## MoSiTi2 in P4/mmm, No. 123
DFT (r2SCAN) results
CIELAB lightness L*: 80
a* value: 1
colour coordinate b*: 1
C* (CIELAB color): 2

## CMg2Y6 in C2/m, No. 12
DFT (r2SCAN) results
CIELAB lightness L*: 74
a* value: -2
colour coordinate b*: 9
C* (CIELAB color): 9

## CaLa2Cu in Cmcm
DFT (r2SCAN) results
CIELAB lightness L*: 84
a* value: -4
colour coordinate b*: 9
C* (CIELAB color): 10

## La2Ru3Si in R-3m, No. 166
DFT (r2SCAN) results
CIELAB lightness L*: 80
a* value: 2
colour coordinate b*: 5
C* (CIELAB color): 5